Simulation summary

Q: What does PBEsol give for Sc2Ti11Mo8Pt3B24 [Pmmm]?
A: The D_calc is 7.51 g/cm³, the formation energy with respect to competing phases is 24 meV atom⁻¹ and the D(EF) is 0.33 per eV per atom.

Task: estimate the r²SCAN+rVV10 result for Rb2CeS3 [C2/m].
Answer: D_calc 3.76 g/cm³, formation energy with respect to competing phases -25 meV atom⁻¹ and cohesive energy 4.35 eV per atom